Simulation summary

DFT-r2SCAN predicts that RbAg3Au2 (space group Cmcm) has a heat of formation of -0.09 eV atom⁻¹.
DFT-r2SCAN predicts that MgAgAs-type LuAuSn has a heat of formation of -0.88 eV atom⁻¹.
DFT-r2SCAN gives molybdenum technetium germanide (MoTc₂Ge) (space group P4₂/mmc) a heat of formation of -0.02 eV atom⁻¹.
r2SCAN+U predicts that La₂Gd₂Cu₂TiO₁₀ (space group P2₁/c) has a heat of formation of -3.05 eV atom⁻¹.